Simulation summary

Q: What does SOGGA give for Ni3PdPtFe5 in #38 (remark: doubtful: it includes the strain energy of another functional's geometry)?
A: The formation energy from the elements is -0.1 eV per atom.

Task: estimate the SevenNet-0 (machine-learned potential) result for TiSiO4 in F-43m.
Answer: formation energy from the elements -3.0 eV per atom

Q: What does HSE06 hybrid DFT give for UCu2P2 in P-3m1 (remark: doubtful: it includes the strain energy of another functional's geometry)?
A: The formation energy from the elements is -0.8 eV per atom.

Q: What does r2SCAN meta-GGA give for AgLi2AsSe2S2 in #42?
A: The formation energy from the elements is -0.6 eV per atom.

Q: What does DFT (PBEsol) give for SnPb3S4 in #11?
A: The formation energy from the elements is -0.5 eV per atom.

Task: estimate the PBEsol+D3(BJ) result for SbSe2 in R-3m (remark: doubtful: it includes the strain energy of another functional's geometry).
Answer: formation energy from the elements -0.1 eV per atom

Q: What does HSE06 hybrid DFT give for HgSb2S2Cl2 in C2/m (remark: doubtful: it relaxed to a cell whose proportions differ from the given one's by over 8%)?
A: The formation energy from the elements is -0.4 eV per atom.

Task: estimate the DFT (PBEsol) result for PdRhLaP2 in #129.
Answer: formation energy from the elements -1.2 eV per atom

Q: What does SevenNet-0 (machine-learned potential) give for Al6Ni2RhPt3 in #107?
A: The formation energy from the elements is -0.9 eV per atom.

Q: What does mBEEF give for Co2Fe2NbZr in #44 (remark: doubtful: it includes the strain energy of another functional's geometry)?
A: The formation energy from the elements is -0.2 eV per atom.

Q: What does HSE06 hybrid DFT give for Cu2LaF6 in #12 (remark: doubtful: it includes the strain energy of another functional's geometry)?
A: The formation energy from the elements is -2.7 eV per atom.

Q: What does BEEF-vdW give for InGa5Sb3BiAs2 in #6 (remark: doubtful: it includes the strain energy of another functional's geometry)?
A: The formation energy from the elements is -0.1 eV per atom.

Task: estimate the WC result for PtCo2Fe13 in #123 (remark: doubtful: it includes the strain energy of another functional's geometry).
Answer: formation energy from the elements 0.0 eV per atom

Task: estimate the DFT (PBEsol) result for InNb4B2P in #187.
Answer: formation energy from the elements -0.7 eV per atom

Task: estimate the r2SCAN meta-GGA result for Cd4ZnHgSe5Te in Cm.
Answer: formation energy from the elements -0.6 eV per atom

Q: What does r2SCAN meta-GGA give for Ag2V2Hf in #63?
A: The formation energy from the elements is 0.1 eV per atom.

Q: What does HSE06 hybrid DFT give for Ni3PtCo in #107 (remark: doubtful: it includes the strain energy of another functional's geometry)?
A: The formation energy from the elements is -0.1 eV per atom.

Q: What does WC give for Ni2CoMo in #139 (remark: doubtful: it includes the strain energy of another functional's geometry)?
A: The formation energy from the elements is 0.0 eV per atom.

Task: estimate the vdW-DF2 result for ordered In0.8Ga0.2P0.8As0.2 in #119 (remark: doubtful: it includes the strain energy of another functional's geometry).
Answer: formation energy from the elements -0.2 eV per atom

Task: estimate the PET-OMAD-S (machine-learned potential) result for InZn2Y8 in #12.
Answer: formation energy from the elements -0.2 eV per atom

Q: What does r2SCAN meta-GGA give for NaSi3Ge3 in #36?
A: The formation energy from the elements is 0.1 eV per atom.

Task: estimate the DFT (PBEsol) result for ordered Y2Si0.5Ge0.5S in #119.
Answer: formation energy from the elements -1.5 eV per atom

Task: estimate the DFT (PBEsol) result for GdNi4As2 in P42/mnm.
Answer: formation energy from the elements -0.7 eV per atom

Q: What does DFT (PBEsol) give for MgAs2 in #64?
A: The formation energy from the elements is -0.3 eV per atom.